Simulation summary

AgBaS3Sc [Pnma], hole self-trapping
functional: DFT-r2SCAN
remark: no self-trapped carrier was found
trapping energy E_trap: 0.00 eV

C13H13AgN4O3S [P-1], (-111) slab, top layer H (out of C2H), then O (out of OH), a half-occupied layer of C2H2, H (out of OH), 2 C (out of C2H) and H
functional: r2SCAN+rVV10
calculated surface electronic gap: 1.85 eV

AgAsS3Zn [Cc], neutral v_S center, Wyckoff 4a, (x, y, z) = (0.38, 0.37, 0.15), S-rich chemical potentials
functional: DFT-r2SCAN
defect formation energy: 1.9 eV

titanium nitride bromide [Pmmn]
functional: r2SCAN+rVV10
layer strain upon isolation from the bulk: 0.0 %
interlayer distance in the bulk crystal: 8.33 angstrom
nearest atom-pair distance across the interlayer gap: 3.85 angstrom

SrSn2Cl6·5H2O [C2/c], F on O's site, site 4e at 0 0.22 0.25
functional: DD-RSH-CAM
(+1/−1) charge transition level above the VBM: 3.12 eV
(+1/−1) charge transition level below the CBM: 3.04 eV

LiCa7Ge3H3 [Pnma], Co on Li's site
functional: r2SCAN with HSE06 band edges
remark: further charges may be stable
number of unpaired electrons in the 0 charge state: 2
number of unpaired electrons in the -1 charge state: 1

orthorhombic-I zirconia [Pbca], Zr_i center
functional: r2SCAN with HSE06 band edges
remark: further charges may be stable
number of unpaired electrons in the +5 charge state: 1
number of unpaired electrons in the +4 charge state: 0.00
number of unpaired electrons in the +3 charge state: 1
number of unpaired electrons in the +2 charge state: 2
number of unpaired electrons in the +1 charge state: 1
number of unpaired electrons in the 0 charge state: 0.00

LaAuSb2 [P4/nmm], (100) surface, ending in LaAuSb2 over LaAuSb2
functional: r2SCAN+rVV10
La surface-atom displacement along the outward normal, referenced to the slab center: -0.20 angstrom
Au surface-atom displacement along the outward normal, referenced to the slab center: -0.31 angstrom

Ba2MoO6Sr [C2/m], (11-1) slab, top layer O, then SrMoO2, from the bulk band edges
functional: DFT-HSE06
electron affinity (EA): 2.6 eV

aluminum nitride, Si_Al-Zn_Al associate
functional: DFT-HSE06
total magnetic moment in charge state +1: 1 μ_B
total magnetic moment in charge state 0: 0 μ_B

Ag2AsCuS4 [I-4], (110) slab, top layer a half-occupied layer of AgCu, then S, from the bulk band edges
functional: DFT-HSE06
ionization energy: 6.0 eV

NaRhZrO4 [Imma], Nb on Zr's site
functional: r2SCAN with HSE06 band edges
number of unpaired electrons in the +1 charge state: 0.00
number of unpaired electrons in the 0 charge state: 1
number of unpaired electrons in the -1 charge state: 0.00

monoclinic Ga2S3 [Cc], P on S's site, site 4a at 0.36 0.41 0.12, in the growth that favours it most
functional: r2SCAN with HSE06 band edges
defect formation energy E^f for a mid-gap Fermi level: 0.69 eV

Al2(SeO4)3 [R-3], (10-14) surface, ending in O over O and AlO, from the bulk band edges
functional: DFT-HSE06
ionization energy: 9.5 eV

W1.25Ta3.75Si3 [I4/mcm], random substitutional alloy
functional: DFT-r2SCAN
cell volume per atom: 15 A^3/atom

MgCdSi2P4 [I-4], (110) surface, ending in P over CdSi, from the bulk band edges
functional: DFT-HSE06
ionization energy: 6.0 eV

Ba5O15Ta4 [P-3m1], (01-11) slab, top layer Ba, then O, from the bulk band edges
functional: DFT-HSE06
ionization energy: 5.5 eV

Cs(C2HO4)(C2H2O4)·2H2O [P-1], (10-1) surface, ending in O over 2 H
functional: r2SCAN+rVV10
occupied surface-state level above the bulk VBM: 0.20 eV
isotropic surface stress f (tensile positive): 0.1 N/m

alpha-alumina [R-3c], Zn_Al-v_Al associate
functional: DFT-r2SCAN
remark: Zn_Al–v_Al(+1) can rearrange into a lower defect; Zn_Al–v_Al can rearrange into a lower defect; the host may rearrange around v_Al(+1); v_Al can rearrange into a lower defect
binding energy of the complex (energy cost of separating the pair) for Zn_Al⁰ + v_Al⁺¹ -> (Zn_Al-v_Al)⁺¹: 0.35 eV

Se2Ta2Te [C2/m]
functional: r2SCAN+rVV10
exfoliation energy per unit area: 22.9 meV Å⁻²
energy of exfoliation: 77 meV/atom
monolayer DOS at E_F: 0.39 per eV per atom
work function of the layer: 5.06 eV
layer thickness z_max − z_min from atomic coordinates: 4.42 angstrom

strontium orthogermanate [Fddd], Cl_O center, in the growth regime where the defect forms most readily
functional: r2SCAN with HSE06 band edges
defect formation energy E^f for a mid-gap Fermi level: 1.69 eV

AlBiCl6 [P2_1/c]
functional: r2SCAN+rVV10
calculated band gap E_g: 4.3 eV

beta-gallium selenide, Cl_Se center
functional: r2SCAN+rVV10 with HSE06 band edges
zero-phonon line (ZPL) for hole capture at q = -1: 1.07 eV
E_rel (h⁺ capture at q = -1): 0.65 eV
⟨ħω⟩ (h⁺ capture, initial q = -1): 15 meV
HR factor S, lower limit (h⁺ capture, charge state -1): 44.4
classical NMP hole-capture barrier (initial charge state -1): 0.07 eV

diplatinum silicide [I4/mmm], (001) slab, top layer a half-occupied layer of Si, then 2 Pt
functional: DFT-r2SCAN
WF: 5.1 eV
expt.: Pt2Si (I4/mmm): work function 5.6 eV (approximate mid-value of reported values)

O12Tm6U [R-3], O_i center
functional: r2SCAN with HSE06 band edges
number of unpaired electrons in the +1 charge state: 1
number of unpaired electrons in the 0 charge state: 0.00
number of unpaired electrons in the -2 charge state: 0.00

Ba3O4Sr [Cmmm], Pr_Sr center, in the growth regime where the defect forms most readily
functional: r2SCAN with HSE06 band edges
remark: further charges may be stable
formation energy at the VBM for charge state +1: -3.38 eV
formation energy at the VBM for charge state 0: 0.02 eV

HfO8SrV2 [C2/m], (101) slab, top layer 2 O, then 2 O and V, from the bulk band edges
functional: DFT-r2SCAN
electron affinity (EA): 4.3 eV

ZrO1.75S0.25 [P2_1/c], random substitutional alloy
functional: DFT-r2SCAN
remark: The cell didn't keep the structure that is given, since its atoms moved up to 1.0 Å from their sites, so its values are those of a distorted form
E_mix: 127.5 meV/atom
alloy interaction parameter: 1.749 eV per shared site
ρ: 5.45 g/cc
V/V_Vegard − 1: 1.4 %

Ag2CdSiTe4 [I-42m], Te vacancy
functional: r2SCAN+rVV10 with HSE06 band edges
(−1/−2) charge transition level above the VBM: 0.91 eV
(−1/−2) charge transition level below the CBM: 0.20 eV

CoPt8 [I4/mmm], (301) surface, ending in CoPt8 over CoPt8
functional: DFT-r2SCAN
surface energy σ: 1.7 J/m2

AuF6Zr [P-1]
functional: r2SCAN+rVV10
cell volume per atom: 15 A^3/atom

O13Sr2Ti6 [C2/m], (001) slab, top layer Sr (out of SrTi), then O, from the bulk band edges
functional: DFT-HSE06
electron affinity (EA): 1.7 eV